Simulation summary

With MACE-MPA-0 (machine-learned potential), we obtain for In2Y4O in P21/m (-1% biaxial strain in the (001) plane) an E(ε) − E(0) of 1.426 meV per atom and a direction-averaged in-plane stress σ_ip (positive for tension) of -0.866 GPa.
With MACE-MPA-0 (machine-learned potential), we obtain for GaHf8N4 in I4/m a formation energy per atom of -1.21 eV/atom.
With SevenNet-0 (machine-learned potential), we obtain for Al5CoIr4 in P4/mmm (+2.4% biaxial strain in the (001) plane) an E(ε) − E(0) of 3.149 meV per atom and a direction-averaged in-plane stress σ_ip (positive for tension) of 1.949 GPa.
Calculations on Sn2MnZr6 in P-62m (at 2 GPa) with HSE06 yield a calculated band gap of 0.00 eV.
With r2SCAN, we obtain for AlCo5 in P4/mmm (on the lattice of Pt5Al) a net magnetic moment μ of 1.57 μ_B/atom.
With LDA, we obtain for NiPt2Cu3 in P3m1 a net magnetic moment μ of 0.06 μ_B/atom.
With PBEsol, we obtain for RaIrPtSe6 in P312 a DOS within ~0.2 eV of E_F of 0.789 states/eV per atom.
With HSE06, we obtain for Ni2In in P-3m1 a calculated band gap of 0.00 eV.